Computed values

We ran HISS on a nanosheet of Li2ReBr6 in P-31m, trigonal (1-layer-thick film) (remark: not the ground state) and found that its computed energy gap is 3.65 eV.

When V3CrMn(001) surface in Cmcm, orthorhombic (t_film = 4.0 Å) is calculated with LDA (remark: doubtful: it includes the strain energy of another functional's geometry), the surface energy σ is 3.42 J/m2.

We ran r2SCAN on neutral antisite selenium on the tin sublattice in Sc4SnC2Se in P-6m2, hexagonal (32 atoms per supercell) and found that its density of states within about 0.4 eV of the Fermi energy is 0.191 states/eV per atom.

We ran r2SCAN on lead on the titanium site (site 4 of 4) in HfTi4NbN6 in Pm, monoclinic (1/8 substitution) and found that its density of states within about 0.4 eV of the Fermi energy is 0.360 states/eV per atom.

When a (110) slab of Zr3Te (~10 Å thick, outermost Te replaced by Se) is calculated with LDA, the E_vac − EF is 4.08 eV.

When Cs2ZnSnTe4 in I-42m, tetragonal is calculated with LDA (remark: doubtful: it includes the strain energy of another functional's geometry), the heat of formation is -0.60 eV/atom.

We ran PBEsol on gallium on the aluminum site in BaZn2AlSn in I4mm, tetragonal (1/5 substitution) and found that its ΔE_sub is -0.30 eV.

When neutral antisite silicon on the titanium sublattice in HfTiMoSi6 in P2, monoclinic (36 atoms per supercell) is calculated with r2SCAN, the mean outward NN displacement Δr around the defect is 0.055 angstrom and the largest displacement of a host atom is 0.156 angstrom.

We ran vdW-DF-cx on tin on the gallium site in Ca2Ga2Al5 in P4/mmm, tetragonal (1/8 substitution) and found that its density of states within about 0.4 eV of the Fermi energy is 0.337 states/eV per atom.

We ran HSE12s+SOC on ordered Ta0.5Nb0.5C(11-20) surface in R3m, rhombohedral (t_film = 7.7 Å) (remark: doubtful: it includes the strain energy of another functional's geometry) and found that its surface energy σ is 3.73 J/m2.

We ran r2SCAN on a (010) slab of Sr2FeTaO6 (with a thickness of about 11 Å) (remark: not the ground state) and found that its maximum local spin moment is 3.999 Bohr magnetons.

When arsenic on the tellurium site (site 3 of 3) in Hf2TiSe3Te3 in P3m1, trigonal (1/12 substitution) is calculated with LDA, the density of states within about 0.4 eV of the Fermi energy is 0.275 states/eV per atom.